DFT-r2SCAN predicts that trigonal Al35SiAs36 (P-3m1) has a calculated E_gap of 0.0 eV.
r2SCAN+rVV10 predicts that Ge3P4 (P-43m) has an electron DOS mass of 0.50 m₀, a valence-band DOS effective mass of 2.68 m₀, a minimum interband spacing to the next-higher band over near-edge electron states of 0.00 eV, a minimum directional electron effective mass of 0.31 m₀, an effective electron mass mn* in the direction of largest mass of 0.31 m₀ and an energy of the lowest opposite-spin conduction state above the conduction band minimum of 0.00 eV.
DFT-r2SCAN predicts that tetragonal Sc4RhIn3(110) (P4/mmm) has a surface energy γ of 1.2 J m⁻².
the study of adsorption in HSE06 (starting from r2SCAN+rVV10's structures) gives orthorhombic CuPt(CN)4(001) (Cmcm) an energy of adsorption of CO from the Heyd–Scuseria–Ernzerhof (HSE06) functional of 0.00 eV.
r2SCAN, against HSE06's band edges gives substitutional rhodium on the sodium site in tetragonal NaB3 (P4/mbm) a donor ionization energy of 1.44 eV, an acceptor level position above Ev of 1.30 eV and a deepest defect energy level (above the VBM or below the CBM, whichever is closer) of 0.25 eV.
HSE06 (on a learned potential's structures, which DFT didn't relax again where its forces were small, with any size correction from that potential's own relaxations, and in HSE06's lattice) predicts that Sr3Ga2O6 (I4/mmm) has a HSE06 migration barrier of interstitial Cu along the lowest-energy path of 0.356 eV.
In the lab, Rh (Fm-3m) shows a work function of 4.72 eV (thermionic). DFT-r2SCAN gives fcc Rh(331) a work function of 4.7 eV.
r2SCAN+rVV10 gives tetragonal LiBa8Ag7Te8F8(102) (I-4m2) a surface energy γ of 0.5 J m⁻².
DFT-r2SCAN predicts that the (201) surface of Ti9In3O2 (C2/m) has a surface energy γ of 1.7 J m⁻².
DFT-HSE06 gives AgAuO2 (P21/c) a calculated E_gap of 1.8 eV.
DFT-r2SCAN predicts that the aluminum interstitial in tetragonal Ba3Zr2O7 (I4/mmm) has a ΔV_rel(Al_i) of 23.2 Å3 and a change in the cell's net magnetic moment due to a single aluminum interstitial of 0.00 Bohr magnetons.
the study of a defect (r2SCAN, against HSE06's band edges) predicts that substitutional gallium on the antimony site in cubic Zr3Pt3Sb4 (I-43d) has an E_f(defect) at EF = (EV + EC)/2 for the most favorable chemical potentials of 0.75 eV.